| Compound | Symmetry | System | Functional | Remark | Result |
|---|---|---|---|---|---|
| hydroxylated rutile SnO2(110), with 4.7 terminal OH and 4.7 bridging OH per nm² | - | surface O atom (bonded to Sn, and to Si of the adsorbate; accepting an H bond from O; level with the adsorbate-free surface's top heavy atom) beside the adsorbed product of the step O-H* + SiMe3(NMe2) → O-SiMe3* + HNMe2, adsorbate coverage of 0.78 per nm² | PBEsol ΔSCF on r²SCAN+rVV10 geometries | its lab check passed, but had no case like this; the product may have lower forms | O 1s core-level binding energy (CLBE, from the surface's pre-adsorption vacuum level, aligned to one measured peak) 535.71 eV; O 1s binding energy shift relative to the substrate peak -0.23 eV |
| pristine surface of amorphous InGaZnO4 | - | O atom (bonded to C, and to Zn of the surface) of intact adsorbed HCOOH, adsorbate coverage of 0.86 per nm² | PBEsol ΔSCF on r²SCAN+rVV10 geometries | its lab check passed, but had no case like this; one small patch, and a learned potential made the glass; at best metastable, as a reacted form is lower; less sure, as electrons probably drifted into a level that the hole pulls down | O 1s core-level binding energy (CLBE, from the surface's pre-adsorption vacuum level, aligned to one measured peak) 538.89 eV; O 1s binding energy shift relative to the substrate peak 2.81 eV |
| TiO2 in its rutile form | - | (100) film at -1% biaxial strain, space group Pnnm | PBEsol | not checked against measurements; its symmetry isn't settled | wavenumber of the lowest-lying optic mode at the Brillouin-zone centre (24-atom cell, no LO–TO splitting) 15 cm^-1; highest long-wavelength optical phonon frequency (24-atom cell, no longitudinal-transverse splitting) 800 cm^-1 |
| wurtzite BeO | P63mc | Cl on O's site, charge +1, no free-carrier scattering, 1e20 defects/cm³ | HSE06 (partly with r²SCAN force constants) + T-matrix and Boltzmann transport | the same calculation in r2SCAN missed its lab check on dopants that give free carriers; the defect's scattering is probably a little low | in-plane (⊥ c) lattice thermal conductivity at room temperature 205 W/m-K; c-axis lattice thermal conductivity κL at room temperature 207 W/m-K |
| cubic AlPt | P2_13 | paired Pt and Al vacancies | r2SCAN | this method missed its lab check on diffusion in compounds | E_f,eff (300 °C, stoichiometric composition) 2.90 eV |
| GaAs(110), with one OH on each top Ga and one H on each top As | - | surface Ga atom (bonded to O and 3 As; 1.4 Å below the surface's top heavy atom; one of 6 alike) | HSE06 ΔSCF on r²SCAN+rVV10 geometries | its lab check passed, but had no case like this; the surface is metastable, as it has a lower form; its calibration, in a metal, may not carry over | Ga 2p3/2 core ionization energy (vacuum-level reference, calibrated using one measured peak) 1121.95 eV |
| α-cristobalite SiO2(101) surface with 4.9 single silanols/nm² | - | etch step (*O)3Hf(OH) + HCl(g) → (*O)3HfCl + H2O(g) (HCl replacing OH; Hf in place of the reacting Si atom), simulation box with 1.63 nm² in-plane area | r²SCAN+rVV10 | the saddle covers only a later part of the step | zero-point correction to the activation barrier (from the start of the path) -0.02 eV; vibrational zero-point correction to the saddle-point energy relative to the infinitely separated reactants 0.16 eV |
| a shorted capacitor of tetragonal (P4mm) PbTiO3 (001) between Pt(001) electrodes | - | 17 cation planes thick, ending in PbO, fcc Pt strained to fit the film, abrupt single-domain model, with Ca in place of all the outermost cations at its top interface, polarized toward the top interface, planes counted from the interface that the polarization points away from | r²SCAN+rVV10 | not checked against measurements | avg. cation Bader charge, cation plane no. 7 1.44 e; avg. cation Bader charge, cation plane no. 8 2.31 e; avg. cation Bader charge, cation plane no. 9 1.44 e; avg. cation Bader charge, cation plane no. 10 2.31 e; avg. cation Bader charge, cation plane no. 11 1.44 e; avg. cation Bader charge, cation plane no. 12 2.31 e |